metal-insulator-metal stack of monoclinic (010) HfO$_{2}$ with (001) TiN electrodes and an additional oxygen dose of 3.7 × 10¹⁴ atoms/cm², added Al atom (bonded to 1 O at 1.84 Å and 5 N at 2.03 to 2.28 Å; in the electrode's outer plane) at Al on Ti's site (in the electrode's outer plane) in a stack by LAK ΔSCF on r2SCAN geometries (remark: atoms' shifts narrowly missed their lab check; one small model of the interface; the oxide's binding energies are probably too high) => core-level Al 2p binding energy (from the Fermi level, calibrated to one measured line) 74.61 eV
bare amorphous InGaZnO4, surface Ga atom (bonded to 4 O, and to N of the adsorbate; 1.9 Å below the adsorbate-free surface's top heavy atom) beside intact adsorbed SiH(NMe2)3, coverage 0.86 per nm² by HSE06 ΔSCF on r2SCAN+rVV10 geometries (remark: its lab check passed, but had no case like this; one small patch, and a learned potential made the glass; at best metastable, as a reacted form is lower; a bond of the surface opens) => core-level Ga 2p3/2 binding-energy shift (relative to the substrate's own line) -0.08 eV
a Si dangling bond (backed by three C) near the interface of SiO2 on the polar faces of 4H-SiC (model 3), 0.7 Å into the 4H-SiC from interface 1, the Si face, (0001), of 4H-SiC against SiO2 by HSE06 hybrid DFT (remark: one site in one model) => net spin moment (charge state +1) 0.00 μB, length of the Si atom's shortest bond, to C (charge state +1) 1.811 Å, intrinsic atomic orbital (IAO) charge of the Si atom (charge state +1) 1.17 e
F-decorated O vacancy near the interface of amorphous SiO$_{2}$ on amorphous InGaZnO$_{4}$ (interface model 2), 3.4 Å deep in a-InGaZnO$_{4}$, measured from interface 2 by HISS (remark: one site in one model; shallow levels aren't counted) => stable charge across the gap of amorphous InGaZnO4 1 e
bare TiN(100), reaction [C4H9S]* + MoOCl4 → Cl* + [C4H9S]MoOCl3 at a full inhibitor layer of butanethiol (bound by BuSH → C4H9S* + ½ H2; 5.6 per nm²), 1.78 nm² cell, gas at 10 Pa by transition-state theory on rev-vdW-DF2//r2SCAN+rVV10 (remark: not checked against measurements; from a constrained structure, not a true saddle; in the adsorbed product the ligand only bridges to the surface; its electronic state is in doubt; other bonds change too; the adsorbed precursor is ionized, so this holds only at about one per cell; the products lie above the transition state; the reference layer relaxed to a lower form; the top may be a constrained point on the way into the layer; with estimated vibrations) => log10 of the net rate per site in s⁻¹, ignoring competing reactions (250 °C) -15.0, log10 of the net rate per site in s⁻¹, ignoring competing reactions (400 °C) -12.1, log10 of the net rate per site in s⁻¹, ignoring competing reactions (550 °C) -10.2
free-standing (010) slab of monoclinic (P21/c) HfO$_{2}$ with 6 cation layers, H$_{2}$O adsorbed on both faces, 2 per 26 Å² on each by r2SCAN+rVV10 (remark: not checked against measurements) => mean bond length in cation layer 1 (counted from the surface, mean of both faces) 2.125 Å, mean bond length in cation layer 2 (counted from the surface, mean of both faces) 2.128 Å, mean bond length in cation layer 3 (counted from the surface, mean of both faces) 2.126 Å
the aqueous cleavage of the Si-Si bond of Si(SiH3)(PH2)(OH)-SiH3 (a cluster model of silicon with phosphorus) by water, 3 further explicit waters, in pure water, associative path by DLPNO-CCSD(T)/CBS//B3LYP-D4 plus ωB97M-V/SMD solvation (remark: this method missed its lab check; the change with temperature is unreliable) => log10 of the Eyring rate per bond in s⁻¹ (80 °C, in pure water) -6.7, log10 of the Eyring rate per bond in s⁻¹ (160 °C, in pure water) -4.7
Si-I, point defect $\mathrm{Sb_{Si}}$, lowest formation energy configuration for each q by DD-r2SCAN => isotropic principal value of the elastic dipole (positive if it expands the crystal) (charge +1, Fermi level at the valence band top) 7.3 eV
a 3-layer stack of α-In2Se3 (fourfold side down) in AbBcA BaAcB AbBcA stacking, sites lettered from the bottom, anions in capitals by r2SCAN+rVV10 (remark: rough, as the gap is nearly or fully closed) => spacing between the facing atomic planes of layers 1 and 2 (from the bottom) 3.100 Å, spacing between the facing atomic planes of layers 2 and 3 (from the bottom) 3.100 Å
α-GaN, point defect $\mathrm{F_{i}}$, lowest formation energy configuration for each q by HSE06 hybrid DFT (remark: not checked against measurements) => change in formation energy at a hydrostatic volume change of -1.5% (charge +1, Fermi level at the valence band top) 217 meV, change in formation energy at a hydrostatic volume change of +1.5% (charge +1, Fermi level at the valence band top) -210 meV, change in formation energy at -2% biaxial strain in the (001) plane (charge +1, Fermi level at the valence band top) 201 meV, change in formation energy at -1% strain under uniaxial stress along [100] in the most favourable orientation (charge +1, Fermi level at the valence band top) 62 meV, change in formation energy at +1% strain under uniaxial stress along [100] in the most favourable orientation (charge +1, Fermi level at the valence band top) -11 meV
Ni adsorbed on free-standing single-layer GaS by r2SCAN+rVV10 (remark: the same atoms are lower as another defect; such values missed their lab check) => transition level above valence band (0/-1) 2.88 eV, transition level below conduction band (0/-1) -0.07 eV, transition level relative to the vacuum level (0/-1) -3.62 eV
gaseous Ga(OSiH3), name: (siloxo)gallium by binary-encounter-Bethe (BEB) theory on Hartree-Fock orbitals with an ωB97M-V threshold (remark: not checked against measurements) => electron-impact ionization rate coefficient (Maxwellian electrons, kT = 2 eV) 2e-16 m³/s, electron-impact ionization rate coefficient (Maxwellian electrons, kT = 3 eV) 1.7e-15 m³/s, electron-impact ionization rate coefficient (Maxwellian electrons, kT = 5 eV) 1.1e-14 m³/s, electron-impact ionization rate coefficient (Maxwellian electrons, kT = 10 eV) 5.9e-14 m³/s
non-crystalline In-Zn oxide of metal composition In:Zn = 1:1, O atom (bonded to 3 In and 1 Zn; 2.79 Å from the defect) at an O vacancy (charge 0; the missing O was bonded to 3 In and 1 Zn; nearest metals In at 2.0 Å, In at 2.4 Å, Zn at 2.6 Å, In at 2.8 Å and Zn at 3.4 Å) by r2SCAN meta-GGA (remark: such values missed their lab check; a learned potential made the glass) => quadrupole coupling C_Q of ¹⁷O -2.89 MHz, field-gradient asymmetry η 0.25
Pt interstitial within a freestanding 2H-MoS$_{2}$ monolayer by HSE06 hybrid DFT (remark: the same atoms are lower as another defect; such values missed their lab check) => transition level above valence band (+1/0) 0.93 eV, transition level below conduction band (+1/0) 1.29 eV, transition level relative to the vacuum level (+1/0) -5.45 eV, transition level above valence band (0/-1) 2.02 eV, transition level below conduction band (0/-1) 0.20 eV, transition level relative to the vacuum level (0/-1) -4.35 eV
Me-amd* + N$_{2}$H$_{4}$* → HMe-amd* + NH$_{2}$NH* on the Ni(111) surface, HMe-amd: N,N'-dimethylacetamidine, Me-amd: N,N'-dimethylacetamidinate by rev-vdW-DF2 (remark: this method missed its lab check) => activation barrier from the separately adsorbed reactants 0.61 eV
SiI3CH3 adsorbed on Cu(111) by rev-vdW-DF2 => zero-point energy change on adsorption -0.01 eV, net Bader charge on the adsorbate 0.04 e, work function change on adsorption (one adsorbate per 0.9 nm²) -1.51 eV, highest harmonic wavenumber of the adsorbate 3035 cm-1
dissociation of adsorbed MoNBr into adsorbed MoN and Br on Mo/N-terminated β-Mo$_{2}$N(001) by RPBE//rev-vdW-DF2 (remark: the saddle has no imaginary mode on a rigid slab) => activation barrier from the adsorbed reactant 0.96 eV
silicon-rich hydrogenated amorphous silicon nitride (SiN:H) with 13% H (modelled as Si52N56H16), reaction Si-N + HF → Si-F + H-N of one molecule with one Si-N bond, at one 1.78 Å bond picked for a low transition state, with the attacked Si bonded to 3 N and 1 Si, and the leaving N to 3 Si at angles of 103° and 113° to the bond, before the molecule comes by r2SCAN+rVV10 (remark: the glass is a bond-switching model) => Bader charge of the attacked Si 2.72 e, Bader charge of the leaving N -2.29 e
Ir(111) slab with a p(2×2) array of O adatoms in threefold fcc positions (¼ monolayer), surface Ir atom (bonded to 9 Ir, and to Si of the adsorbate; 1.2 Å below the adsorbate-free surface's top heavy atom) beside intact adsorbed SiH2, adsorption density 0.98 nm⁻² by r2SCAN+rVV10 (remark: at best metastable, as a reacted form is lower; a bond of the surface opens) => shortest bond length Ir-Ir 2.70 Å, longest bond length Ir-Ir 2.74 Å, bond length Ir-Si (to the adsorbate) 2.35 Å
gas-phase dissociative ionization e⁻ + Zr(NMe2)(OH) → Zr(OH) + NMe2⁺ + 2 e⁻ by PBE0-D3(BJ)//ωB97X-D3(BJ) (remark: not checked against measurements; a ground state's spin is unsure; the ion is taken intact, though it has a lower isomer) => thermochemical threshold energy at 0 K 12.49 eV
gas-phase reaction GeEt3 → GeEt2 + Et by PBE0-D3(BJ) => Ge-C distance to the leaving ligand in the reactant 1.976 Å, total Wiberg-Mayer bond order to the leaving ligand 0.91, relaxed force constant of the bond that breaks 223 N/m, Bader charge on the leaving ligand in the reactant -0.36 e, electronic dissociation energy to unrelaxed fragments 258 kJ/mol
amorphous In-Ga-Zn oxide (In:Ga:Zn = 5:1:6), O atom (bonded to 1 In, 1 Ga and 1 Zn; 2.96 Å from the defect) at an O vacancy holding one H (charge +1; as H on metal; the missing O was bonded to 1 In, 1 Ga and 1 Zn; nearest metals Ga at 1.8 Å, In at 2.0 Å, Zn at 2.8 Å, In at 3.4 Å and Zn at 3.7 Å) by r2SCAN meta-GGA (remark: not checked against measurements; a learned potential made the glass; without the cell's charged background, about 0.2 eV higher per unit of positive charge; with the core hole its sign may differ) => initial-state O 1s binding-energy shift (relative to its element's mean in the defect-free film) 0.34 eV, initial-state O 1s binding-energy shift (relative to the same atom without the defect) 0.21 eV
Pt(111)/amorphous Al$_{2}$O$_{3}$/Pt(111) stack, Al atom (bonded to 4 O at 1.75 to 1.81 Å; 5.4 Å into the amorphous Al2O3 from the electrode's outer plane) in a stack by r2SCAN meta-GGA (remark: one small model of the interface) => Bader charge of Al (ground state) 2.58 e, gain of electrons on the atom with a core hole (in the bands within about 1 eV of the Fermi level) 0.00
gas-phase dissociative electron attachment e⁻ + InCl2(NEt2) → InCl(NEt2) + Cl⁻ by ωB97M-V//ωB97X-D3(BJ) (remark: not checked against measurements) => thermochemical threshold energy at 0 K 0.13 eV